Simulation summary

| formula | symmetry | functional | result |
|---|---|---|---|
| monoclinic Bi₄CdS₇ | #8 | r²SCAN+rVV10 | DOS effective mass md* of the conduction band 0.63 mₑ; effective DOS Nc (T = 300 K) 1.3e+19 per cm³; E_CB2 − E_CB1 0.19 eV; hole effective mass mh* 0.63 mₑ; DOS effective mass m*_DOS (holes) 1.1 mₑ; Nv at 300 K 3e+19 per cm³ |
| trigonal Br₆DyPbTl | #163 | r²SCAN+rVV10 | DOS effective mass md* of the conduction band 2.7 mₑ; effective DOS Nc (T = 300 K) 1.1e+20 per cm³; E_CB2 − E_CB1 0.00 eV; hole effective mass mh* 1.1 mₑ; DOS effective mass m*_DOS (holes) 1.1 mₑ; Nv at 300 K 2.7e+19 per cm³ |
| trigonal CsF₆KTe | #143 | r²SCAN | DOS effective mass md* of the conduction band 2.9 mₑ; effective DOS Nc (T = 300 K) 1.2e+20 per cm³; E_CB2 − E_CB1 0.29 eV; hole effective mass mh* 17 mₑ; DOS effective mass m*_DOS (holes) 12 mₑ; Nv at 300 K 1.1e+21 per cm³ |
| tetragonal CuO₆ScTe | #102 | r²SCAN | DOS effective mass md* of the conduction band 13 mₑ; effective DOS Nc (T = 300 K) 1.2e+21 per cm³; energy of the next same-spin conduction band above the lowest conduction band 0.00 eV; hole effective mass mh* 1.9 mₑ; DOS effective mass m*_DOS (holes) 1.9 mₑ; Nv at 300 K 6.3e+19 per cm³ |
| monoclinic Cl₆Cs₂KTl₃ | #12 | r²SCAN+rVV10 | DOS effective mass md* of the conduction band 1.3 mₑ; effective DOS Nc (T = 300 K) 3.6e+19 per cm³; E_CB2 − E_CB1 0.20 eV; hole effective mass mh* 2.1 mₑ; DOS effective mass m*_DOS (holes) 3.9 mₑ; Nv at 300 K 1.9e+20 per cm³ |
| monoclinic AgCl₅HoK | #15 | r²SCAN+rVV10 | DOS effective mass md* of the conduction band 0.57 mₑ; effective DOS Nc (T = 300 K) 1.1e+19 per cm³; E_CB2 − E_CB1 0.36 eV; hole effective mass mh* 6.0 mₑ; DOS effective mass m*_DOS (holes) 4.5 mₑ; Nv at 300 K 2.4e+20 per cm³ |
| C14H15N3 | P-1 | r²SCAN+rVV10 | DOS effective mass md* of the conduction band 5.9 mₑ; effective DOS Nc (T = 300 K) 3.6e+20 per cm³; E_CB2 − E_CB1 0.19 eV; hole effective mass mh* 4.3 mₑ; DOS effective mass m*_DOS (holes) 5.6 mₑ; Nv at 300 K 3.3e+20 per cm³ |
| rhombohedral ordered Hg₀.₂Cd₀.₈Se | #160 | r²SCAN+rVV10 | DOS effective mass md* of the conduction band 0.061 mₑ; effective DOS Nc (T = 300 K) 3.8e+17 per cm³; E_CB2 − E_CB1 1.23 eV; hole effective mass mh* 0.94 mₑ; DOS effective mass m*_DOS (holes) 1.8 mₑ; Nv at 300 K 5.9e+19 per cm³ |
| In2GaPuBr6 | R3 | r²SCAN+rVV10 | DOS effective mass md* of the conduction band 12 mₑ; effective DOS Nc (T = 300 K) 9.8e+20 per cm³; energy of the next same-spin conduction band above the lowest conduction band 0.00 eV; spin splitting between the conduction band edges 1.47 eV; DOS effective mass m*_DOS (holes) 16 mₑ; Nv at 300 K 1.6e+21 per cm³ |
| triclinic C₈H₇N₃O₃S | #2 | r²SCAN+rVV10 | DOS effective mass md* of the conduction band 8.3 mₑ; effective DOS Nc (T = 300 K) 6e+20 per cm³; E_CB2 − E_CB1 0.02 eV; hole effective mass mh* 39 mₑ; DOS effective mass m*_DOS (holes) 23 mₑ; Nv at 300 K 2.7e+21 per cm³ |
| trigonal LaO₆PdSb | #163 | r²SCAN | DOS effective mass md* of the conduction band 9.1 mₑ; effective DOS Nc (T = 300 K) 6.9e+20 per cm³; E_CB2 − E_CB1 0.00 eV; hole effective mass mh* 5.4 mₑ; DOS effective mass m*_DOS (holes) 16 mₑ; Nv at 300 K 1.6e+21 per cm³ |
| Ca2GeTe3 | Immm | r²SCAN+rVV10 | DOS effective mass md* of the conduction band 1.1 mₑ; effective DOS Nc (T = 300 K) 3e+19 per cm³; E_CB2 − E_CB1 1.53 eV; hole effective mass mh* 0.20 mₑ; DOS effective mass m*_DOS (holes) 2.1 mₑ; Nv at 300 K 7.7e+19 per cm³ |
| rhombohedral CSY₂ | #166 | r²SCAN | DOS effective mass md* of the conduction band 0.57 mₑ; effective DOS Nc (T = 300 K) 1.1e+19 per cm³; E_CB2 − E_CB1 3.85 eV; hole effective mass mh* 0.49 mₑ; DOS effective mass m*_DOS (holes) 0.84 mₑ; Nv at 300 K 1.9e+19 per cm³ |
| monoclinic O₅PTc | #15 | r²SCAN | DOS effective mass md* of the conduction band 4.3 mₑ; effective DOS Nc (T = 300 K) 2.3e+20 per cm³; energy of the next same-spin conduction band above the lowest conduction band 0.01 eV; hole effective mass mh* 1.9 mₑ; DOS effective mass m*_DOS (holes) 5.7 mₑ; Nv at 300 K 3.4e+20 per cm³ |
| monoclinic Fr₂S₃Si | #12 | r²SCAN+rVV10 | DOS effective mass md* of the conduction band 2.0 mₑ; effective DOS Nc (T = 300 K) 7.2e+19 per cm³; E_CB2 − E_CB1 0.38 eV; hole effective mass mh* 5.6 mₑ; DOS effective mass m*_DOS (holes) 7.6 mₑ; Nv at 300 K 5.3e+20 per cm³ |
| monoclinic Bi₂CoO₆Sn | #14 | r²SCAN+U | DOS effective mass md* of the conduction band 6.4 mₑ; effective DOS Nc (T = 300 K) 4.1e+20 per cm³; energy of the next same-spin conduction band above the lowest conduction band 0.00 eV; hole effective mass mh* 5.7 mₑ; DOS effective mass m*_DOS (holes) 8.9 mₑ; Nv at 300 K 6.6e+20 per cm³ |